DFT results

VW3 (space group P4/mmm, no. 123)
functional: DFT (r2SCAN)
avg. Fermi velocity vF: 7.176 10⁵ m/s
modulus of rigidity (Hill average): 129.2 GPa
E_Hill: 337.6 GPa
elastic stiffness c11: 453.0 GPa
elastic stiffness c12: 226.1 GPa
elastic stiffness c13: 192.8 GPa

Li3Te (space group Pm-3m, no. 221), lattice fixed to that of Ag3Te
functional: hybrid DFT (HSE06)
remark: doubtful
avg. Fermi velocity vF: 8.215 10⁵ m/s

MoSi (space group P4/nmm, no. 129)
functional: hybrid DFT (HSE06)
remark: doubtful
avg. Fermi velocity vF: 5.473 10⁵ m/s

SnAgGe (space group F-43m), on the lattice of SnPtGe
functional: SOGGA
remark: doubtful
avg. Fermi velocity vF: 9.264 10⁵ m/s

AlInSb2 (space group P4/mmm, no. 123)
functional: BEEF-vdW
remark: doubtful
avg. Fermi velocity vF: 8.073 10⁵ m/s

NiAs-type scandium monotelluride
functional: DFT (r2SCAN)
remark: doubtful
avg. Fermi velocity vF: 2.993 10⁵ m/s

ZnInPt2 (space group Pmmm, no. 47)
functional: MS0
remark: doubtful
avg. Fermi velocity vF: 9.676 10⁵ m/s

Ni2TiLa (space group Amm2, no. 38), lattice fixed to that of LaScNi2
functional: DFT (r2SCAN)
avg. Fermi velocity vF: 2.724 10⁵ m/s
Drude ħω_p (rms average over x, y and z): 3.507 eV
ρ0λ averaged over transport directions: 13.95 10⁻¹⁶ Ω m²

MoPt2 (space group I4/mmm), on the lattice of TaPt2
functional: DFT (LDA)
avg. Fermi velocity vF: 2.172 10⁵ m/s

CsCl-type PdCa (space group Pm-3m, no. 221)
functional: DFT (r2SCAN)
remark: doubtful
avg. Fermi velocity vF: 5.100 10⁵ m/s

SnAs (tin monoarsenide) (space group P63/mmc, no. 194)
functional: MS1
remark: doubtful
avg. Fermi velocity vF: 9.910 10⁵ m/s

AlMn2Ge (space group I4mm, no. 107), uniaxially strained by +1% along [110]
functional: r2SCAN+rVV10
avg. Fermi velocity vF: 2.090 10⁵ m/s
strain-induced change in total energy: 1.077 meV/atom
σ (uniaxial, tension positive): 2.624 GPa

Mn3Ni (space group Pm-3m)
functional: DFT (r2SCAN)
remark: doubtful
avg. Fermi velocity vF: 2.941 10⁵ m/s

Y2NiZn (space group P4/mmm)
functional: LDA (VWN)+SOC
remark: doubtful
avg. Fermi velocity vF: 4.167 10⁵ m/s

GaNi2Ag (space group P4/mmm, no. 123)
functional: DFT (r2SCAN)
remark: doubtful
avg. Fermi velocity vF: 3.640 10⁵ m/s

AuCu2Sn (space group I-4m2)
functional: DFT (LDA)
remark: doubtful
avg. Fermi velocity vF: 9.169 10⁵ m/s